[PBEsol] ordered In0.4Al0.6P0.2As0.8 (Cm, #8), (010)-oriented surface, 6.1 Å thin film: surface energy γ = 0.8 J m-2
[HISS] PdCo3 (I4/mmm, #139), (100)-oriented surface, 3.6 Å thin film (remark: doubtful: it includes the strain energy of another functional's geometry): surface energy γ = 1.4 J m-2
[HSE06] NiTa2O6 (P42/mnm), (001) surface, 9.0 Å film: surface energy γ = 2.2 J m-2
[HSE06] Ag4ScY (Cmmm, #65), (100)-oriented surface, 7.6 Å thin film (remark: doubtful: it includes the strain energy of another functional's geometry): surface energy γ = 1.1 J m-2
[HSE06] Cu5Ag (Cmmm, #65), (010)-oriented surface, 5.5 Å thin film (remark: doubtful: it includes the strain energy of another functional's geometry): surface energy γ = 1.4 J m-2
[r2SCAN] Mg2Rh (P-62m), (10-10) surface, 19.4 Å film: surface energy γ = 1.2 J m-2
[PBEsol] Ba2As (Fm-3m, #225), (110)-oriented surface, 16.4 Å thin film: surface energy γ = 0.5 J m-2
[r2SCAN] PtRu (R-3m, #166), (11-20)-oriented surface, 5.4 Å thin film: surface energy γ = 2.4 J m-2